Computed values

1. ordered Hf0.5Zr0.5NCl, substitutional indium impurity at the zirconium site (InZr) in a sheet, sublattice concentration 1/4: DFT (PBEsol) unit-cell edge length a 3.567 Å, out-of-plane distance between the outermost atoms 6.289 Å, average distance from the impurity site to the 4 nearest atoms 2.307 Å, ΔA_atom/A_atom -0.129 %
2. Al2Co, film, in (001) orientation,, ~8 Å thick, outermost Al replaced by Ti: r2SCAN meta-GGA total magnetic moment per atom 0.67 μB per atom